First-principles data

## interstitial O near the interface of amorphous HfO2 on amorphous InGaZnO4, 5.5 Å into the amorphous HfO2 from interface 2, bonded to 2 Hf + 1 O at charge +2, bonded to 3 Hf at charge -2
r²SCAN results
remark: one site in one model; a metastable level in HSE06; the glass itself may hold the carrier; not converged with the cell's size; its depth differs with its charge; the same calculation in HSE06 missed its lab check
transition level above valence band of amorphous InGaZnO4 (-1/-2): 1.02 eV

## N on O's site near the interface of amorphous SiO2 on amorphous InGaZnO4 (model 2), 3.5 Å into the amorphous InGaZnO4 from interface 2
r²SCAN results
remark: one site in one model; one charge is only metastable; the glass itself may hold the carrier; includes a wider rearrangement of the stack; the same calculation in HSE06 missed its lab check
transition level above valence band of amorphous InGaZnO4 (+1/0): -0.39 eV

## N_O-F complex near the a-Al2O3/a-InGaZnO4 interface, a-InGaZnO4 side of interface 1, d = 0.2 Å
TASK results
remark: one site in one model; one charge is only metastable; includes a wider rearrangement of the stack; an unsure charge correction; its depth differs with its charge; the same calculation in HSE06 missed its lab check
transition level above valence band of amorphous InGaZnO4 (+5/+4): -1.65 eV